compound & space group & theory & V/N [Å3/atom] \\
\hline
Li-Ti-Rh-Pb compound LiTiRhPb & F-43m & PET-OMAD-S (machine-learned potential) & 15.8 \\